Simulation summary

Formula; Space group; Theory; Density of states N(E) averaged over approximately E_F ± 0.2 eV [states/eV per atom]; Mean Fermi speed [10⁵ m/s]
B2 NbRu; Pm-3m; TPSS; 1.509; 3.509